Simulation summary

| Crystal | Symmetry | System | Functional | Remark | ΔE<sub>sub</sub> [eV] |
|---|---|---|---|---|---|
| As1 S2 Sc3 | P-3m1 | P<sub>As</sub> center, 1 in every 4 substituted | GGA-PBEsol | - | -0.40 |
| Na2 Pb2 S3 | P-1 | Sb<sub>Pb</sub> center, 1 in every 10 substituted | PET-MAD-S 1.6 (machine-learned potential) | - | 1.32 |
| tetradymite-type Sb<sub>2</sub>SeTe<sub>2</sub> | - | Ca<sub>Sb</sub> center, 1 in every 14 substituted | rVV10 | doubtful | -2.74 |
| Sb2 Si1 V4 | C2/c | Ge<sub>Si</sub> center, 1 in every 4 substituted | optB88-vdW | doubtful: it includes the strain energy of another functional's geometry | 1.03 |
| Si2 Ti1 | P3<sub>2</sub>12 | Cd<sub>Ti</sub> center, 1 in every 9 substituted | PET-MAD-S 1.6 (machine-learned potential) | - | 3.96 |
| O2 Sr1 | Cmcm | La<sub>Sr</sub> center, 1 in every 12 substituted | r2SCAN+D3(BJ) | - | -1.90 |
| Ir7Ga | Fm-3m | Hg substituting for Ga, 1 in 4 | GGA-PBEsol | - | 2.50 |
| ordered Cd<sub>0.375</sub>Zn<sub>0.625</sub>Te | Cm | Sb<sub>Te</sub> center (site 6 of 8), 1 in every 24 substituted | r2SCAN+D4 | doubtful: it includes the strain energy of another functional's geometry | 1.66 |